Computed values

Within rVV10, HfSnS2Se2 (Cm) (-3% uniaxial strain along [001]) is found to have a volume of 25.0 Å^3/atom.
Within MN15, GeSe2 (I-42d, No. 122) (+1.5% biaxial strain parallel to (110)) is found to have a calculated min. direct gap of 4.107 eV. As measured, unstrained GeSe2 (P21/c) has a band gap of 2.5 eV (crystalline).
Within DFT-PBEsol, MgHgTe2 (Pmn21) is found to have a bulk elastic modulus of 36 GPa.
Within DFT (LDA), 2H graphite (C) ([1-100] axis strained uniaxially by +1%) is found to have an E_strain of 2.819 meV per atom and an axial stress under uniaxial loading (tensile positive) of 10.43 GPa.